Calculated properties

Crystal & Space group & Theory & CIELAB lightness L* & Color coordinate a* & b* coordinate in CIELAB colour space & C* (CIELAB color) \\
\hline
CaNiGa2 & Cmcm & r²SCAN & 74 & 6 & 2 & 6 \\